Simulation summary

When In2GaP2Bi (P3m1) (under -1% of biaxial strain in the (0001) plane (on the ordered crystal's own axes)) is calculated with PBEsol, the lattice constant a is 4.213 Å and the lattice constant c is 10.50 Å.
When the (11-20) surface of magnesium sulfide MgS2 (R-3m, No. 166) (15.9 Å slab) is calculated with r²SCAN, the surface energy is 0.67 J/m2.
We ran PBEsol on CoCu2 intermetallic (Fm-3m, No. 225) and found that its net magnetic moment is 0.58 μB/atom.
When the (110) surface of FeCoNi2 intermetallic (Pmm2, No. 25) (6.1 Å slab) is calculated with PBE, the net magnetic moment is 1.47 μB/atom.